DFT results

r2SCAN+rVV10 gives Ruddlesden-Popper Ba3Zr2S7(1 0 0) in I4/mmm (terminated by Ba3Zr2S7 over Ba3Zr2S7, from the bulk band edges) an electron affinity χ of 4.19 eV.
DFT-r2SCAN predicts that the (101) surface of ZnSnAsP in I212121 (ending in half a plane of P over Zn, from the bulk band edges) has an electron affinity χ of 4.16 eV.
DFT-r2SCAN gives ordered Mg0.25Zn0.75O(1 0 -1) in Cm (terminated by MgZnO2 over Zn2O2, from the bulk band edges) an electron affinity χ of 3.88 eV.
DFT-HSE06 gives BaSr3Zr4O12(0 1 0) in Pm (terminated by 2 O over 2 Zr, from the bulk band edges) an electron affinity χ of 1.28 eV.